DFT results

PBEsol gives the (100) surface of orthorhombic Zr2AuC (zirconium gold carbide) in Cmcm, no. 63 (film thickness 8.1 Å) a DOS within ~0.2 eV of EF of 0.676 states/eV per atom. PBEsol+DMFT predicts that tetragonal CuKFCl2 in I4/mcm, no. 140 has a calculated electronic band gap of 2.85 eV. rev-vdW-DF2 predicts that the (001) surface of monoclinic Nb2W8Mo intermetallic in C2/m, no. 12 (film thickness 13.7 Å) (remark: doubtful: it includes the strain energy of another functional's geometry) has a surface energy γ of 3.88 J m-2. BEEF-vdW predicts that rhombohedral Ba2AgSi (barium silver silicide) in R3m, no. 160 has a DOS within ~0.2 eV of EF of 0.618 states/eV per atom and a Fermi-surface average of vF of 2.838 10⁵ m/s. r2SCAN+D3(BJ) predicts that Ni3Sn-type InTi3 has a DOS within ~0.4 eV of EF of 1.091 states/eV per atom. r2SCAN predicts that a neutral O vacancy (site 4 of 5) in monoclinic ordered Mg0.2Cd0.2Zn0.6O in Cm, no. 8 (30-atom supercell) has an average outward breathing displacement of the defect's nearest neighbours of -0.188 Å and a maximum host-atom displacement of 0.419 Å. optB88-vdW predicts that Cd incorporated on the Al sublattice (site 2 of 2) in tetragonal Ti12NiAl3 intermetallic in P4/mmm, no. 123 (1 out of 6) has a DOS within ~0.4 eV of EF of 1.297 states/eV per atom. HISS gives the (10-10) surface of trigonal Cr2Mn intermetallic in P-3m1, no. 164 (film thickness 10.2 Å) a calculated electronic band gap of 0.00 eV. HSE06 predicts that a neutral native Au interstitial in triclinic NaAuPbSe2 (sodium gold lead selenide) in P-1, no. 2 (30-atom supercell, elemental reference states) (remark: doubtful: it includes the strain energy of another functional's geometry) has a formation energy E_f of 1.68 eV. PBEsol predicts that the (100) surface of orthorhombic PbSbO2I in Cmcm, no. 63 (film thickness 11.5 Å) has a conduction band minimum below the vacuum level of 4.74 eV. HSE06 gives monoclinic ordered Ga0.5Al0.5P0.25Sb0.75 in Cm, no. 8 a calculated lowest direct bandgap of 1.083 eV. MEAM (force field) predicts that the (11-20) surface of rhombohedral MoPd3 intermetallic in R-3m, no. 166 (film thickness 8.2 Å) has a surface energy γ of 1.96 J m-2.